DFT results

Crystal  Symmetry  Method  Result  observed
AgBe3S4  R3m  r²SCAN+rVV10  calculated density 3.44 g/cc; E_coh per atom 4.24 eV/atom; density of states at the Fermi energy 0.292 per eV per atom  -
MnAg4  P-3m1  PBE  calculated density 9.37 g/cc; energy relative to the most stable decomposition products 132 meV/atom; E_coh per atom 2.67 eV/atom; density of states at the Fermi energy 0.39 per eV per atom  -
C5H8O4Se2  P1  r²SCAN+D4  calculated density 2.30 g/cc; energy relative to the most stable decomposition products 288 meV/atom  -
irarsite (IrAsS)  P213  r²SCAN+rVV10  calculated density 10.22 g/cc; energy relative to the most stable decomposition products 6 meV/atom; E_coh per atom 5.29 eV/atom  IrAsS (pyrite-type derivative): density = 10.23 g/cm³ (298 K, X-ray density)
CoO(OH)  Pca21  r²SCAN+rVV10  calculated density 5.64 g/cc; E_coh per atom 4.54 eV/atom  CoO(OH) (heterogenite, R-3m): density = 4.931 g/cm³ (calculated from X-ray cell)
Hg3Te2I2  I213  r²SCAN+rVV10  calculated density 7.40 g/cc; energy relative to the most stable decomposition products -46 meV/atom; E_coh per atom 1.73 eV/atom  Hg3Te2I2 (phase not stated): density = 7.08 g/cm³ (powder)
CaEu3MgTe5  R3m  r2SCAN  calculated density 5.83 g/cc; energy relative to the most stable decomposition products 38 meV/atom; E_coh per atom 3.91 eV/atom; density of states at the Fermi energy 0.07 per eV per atom  -
Li2NiMoO4  P2/c  r²SCAN+U  calculated density 5.13 g/cc  -